PbTiO3 (Pm-3m), cell parameters taken from PbSnO3 | r2SCAN | lowest zone-center optical phonon frequency (negative if imaginary): -313.5 1/cm | direction-averaged optical dielectric constant: 7.800 | static refractive index n(0) averaged over directions: 2.793 | refractive index difference n_e − n_o: 0.000; vs observed: unstrained PbTiO3 (P4mm): electronic permittivity = 6.25; unstrained PbTiO3 (tetragonal, P4mm): refractive index = 2.75 (at 589 nm)
Cd2SSe (P-4m2), under biaxial strain of +3% in the (001) plane, other dimensions fixed | vdW-DF-cx | lowest zone-center optical phonon frequency (negative if imaginary): 48.85 1/cm
BaB6 (Pm-3m), biaxially strained by -1.5% in the (111) plane | PET-OMat-S (machine-learned potential) | lowest zone-center optical phonon frequency (negative if imaginary): 176.0 1/cm
ZrPCl (P3m1), under biaxial strain of +2.4% in the (0001) plane, other dimensions fixed | PBE+D3(BJ) | lowest zone-center optical phonon frequency (negative if imaginary): 126.8 1/cm
YGaAlN3 (Cm) | PET-MAD-S 1.6+D3(BJ) (machine-learned potential) | lowest zone-center optical phonon frequency (negative if imaginary): 138.1 1/cm
ZrGeO4 (P4/nbm) | PBE | lowest zone-center optical phonon frequency (negative if imaginary): 138.3 1/cm | direction-averaged optical dielectric constant: 5.119 | static refractive index n(0) averaged over directions: 2.262 | refractive index difference n_e − n_o: 0.006
Mg3ZnO4 (R-3m), +1% uniaxial deformation along [11-20] | rigid-ion Morse (force field) | lowest zone-center optical phonon frequency (negative if imaginary): 128.0 1/cm
SnS2, sheet, +2% uniaxial strain along a shortest lattice vector | MACE-MPA-0 (machine-learned potential) | lowest zone-center optical phonon frequency (negative if imaginary): 191.9 1/cm
GaCrO3 (R3c) | MACE-MPA-0 (machine-learned potential) | lowest zone-center optical phonon frequency (negative if imaginary): 168.1 1/cm
WReO6, sheet, +4.8% biaxial strain in its plane | PET-MAD-S 1.6 (machine-learned potential) | lowest zone-center optical phonon frequency (negative if imaginary): -232.0 1/cm
LaAlO3 (I4/mcm) | PBEsol | lowest zone-center optical phonon frequency (negative if imaginary): -27.41 1/cm | direction-averaged optical dielectric constant: 4.761; vs observed: LaAlO3 (phase not stated): electronic permittivity = 4
PbO, freestanding sheet | MACE-MPA-0 (machine-learned potential) | lowest zone-center optical phonon frequency (negative if imaginary): 73.61 1/cm
KPrH2 (P-3m1) | PBEsol | lowest zone-center optical phonon frequency (negative if imaginary): 55.49 1/cm
L10 PdZn, +2% uniaxial deformation along [100] | MACE-MPA-0 (machine-learned potential) | lowest zone-center optical phonon frequency (negative if imaginary): 151.4 1/cm
RhCoAl2 (P4/mmm), +0.75% uniaxial deformation along [100] | PBE | lowest zone-center optical phonon frequency (negative if imaginary): 158.0 1/cm
NiSi2 (Fm-3m), at 4.5 GPa | GFN1-xTB (tight binding) | lowest zone-center optical phonon frequency (negative if imaginary): 198.5 1/cm